Calculated properties

With GGA-PBEsol, we obtain for Sn on the Al site in MnIr3Al2 (P4/mmm, no. 123) (sublattice concentration 1/8) a cell length a of 2.985 Å, a unit-cell parameter c of 9.260 Å, a mean dopant–neighbour distance over the 8 closest atoms of 2.654 Å and a relative change in volume per atom of 2.589 %.

With HSE06, we obtain for Te substituting for Ge (4-fold site) in titanite-type CaGe2O5 (C2/c) (1 in 8) a cell length a of 6.677 Å, a cell parameter along the b axis of 9.019 Å, a unit-cell parameter c of 6.878 Å, a mean dopant–neighbour distance over the 4 closest atoms of 1.955 Å and a relative change in volume per atom of 2.237 %.

Calculations on Pu substituting for U in UH2O4 (Cmce) (1 in 8) with GGA-PBEsol yield a cell length a of 4.191 Å, a cell parameter along the b axis of 10.16 Å, a unit-cell parameter c of 6.798 Å, a mean dopant–neighbour distance over the 2 closest atoms of 1.758 Å and a relative change in volume per atom of -0.066 %.

Calculations on Al on the Ge site (9-fold site) in Ca5Ge3 (I4/mcm, no. 140) (sublattice concentration 1/12) with r²SCAN yield a cell length a of 7.719 Å, a unit-cell parameter c of 14.83 Å, an average distance from the dopant site to its nearest neighbor of 2.469 Å and a relative change in volume per atom of 0.867 %.

Calculations on Sb6SSe3Te5 (P1, no. 1) with r2SCAN+D3(BJ) yield a cell length a of 4.161 Å, a cell parameter along the b axis of 10.32 Å and a unit-cell parameter c of 11.02 Å.

Calculations on Br on the Se site (4-fold site) in CuSe (Cmcm, no. 63) (sublattice concentration 1/18) with GGA-PBEsol yield a cell length a of 3.837 Å, a cell parameter along the b axis of 7.009 Å, a unit-cell parameter c of 17.18 Å, a mean dopant–neighbour distance over the 4 closest atoms of 2.622 Å and a relative change in volume per atom of 1.113 %.

Calculations on Au on the B site in cubic BAs (F-43m, no. 216) (sublattice concentration 1/27) with r²SCAN yield a cell length a of 4.826 Å, a mean dopant–neighbour distance over the 4 closest atoms of 2.359 Å and a relative change in volume per atom of 2.649 %.

With r²SCAN, we obtain for Sr2Pt3AuSi4 (P-4m2) a cell length a of 4.337 Å and a unit-cell parameter c of 9.929 Å.